Simulation summary

## ZrW2MoN2 in P4mm
DFT-PBEsol results
near-Fermi-level density of states (DOS, window half-width ≈ 0.2 eV): 0.666 states/eV per atom

## SrCaAuP in Cm, #8
r²SCAN+rVV10 results
E_form: -0.96 eV per atom

## IrPtNi3Al5 in P4mm, (110) surface, 4.1 Å film
DFT-r2SCAN results
surface energy: 1.82 J/m2

## GdAl₃C₃ in P6₃/mmc, #194, neutral antisite C on the Al sublattice (4-fold site), 42-site supercell
DFT-HSE06 results
near-Fermi-level density of states (DOS, window half-width ≈ 0.4 eV): 0.057 states/eV per atom
spin polarization P close to the Fermi level: 36.89 %
net spin magnetisation per cell: 42.88 Bohr magnetons
largest on-site spin moment: 7.047 Bohr magnetons

## Mg2Hf2Zr in I4/mmm, neutral Mg vacancy, 25-atom cell
DFT-r2SCAN results
near-Fermi-level density of states (DOS, window half-width ≈ 0.4 eV): 0.732 states/eV per atom

## Ag₂AlBSe₄ in I4̄, #82
MACE-MPA-0 (machine-learned potential) results
mean atomic volume: 22.5 Å3/atom

## Cs₂BeO₂(010) surface in C2/m, #12, 8.8 Å thick film
SG4 results
calculated direct gap E_g,dir: 1.895 eV

## Ta₃Ir₃RuAl in I4/mmm, #139
optB86b-vdW results
remark: doubtful: it includes the strain energy of another functional's geometry
E_form: -0.63 eV per atom

## Sc₂HfPd₃Ge₃ in Amm2, #38, neutral antisite Sc on the Pd sublattice (4-fold site), 36-site supercell
DFT-PBEsol results
near-Fermi-level density of states (DOS, window half-width ≈ 0.4 eV): 0.541 states/eV per atom

## Fr₃KCl₄ in Cmmm, #65
DFT-PBEsol results
arithmetic mean of the Voigt and Reuss shear moduli: 6.67 GPa
E_VRH: 17.41 GPa
maximum phonon frequency at Γ (simulation cell): 149.9 1/cm
ν_H: 0.305
longitudinal acoustic velocity (polycrystalline average): 2.332 km s⁻¹
transverse sound velocity v_t of the polycrystalline aggregate: 1.236 km s⁻¹

## V3MoMn4 in Pmmm
DFT-r2SCAN results
mean atomic volume: 12.1 Å3/atom

## Al₂S₃ in Cmc2₁, #36
optB88-vdW results
hole effective mass (harmonic mean over directions): 0.930 mₑ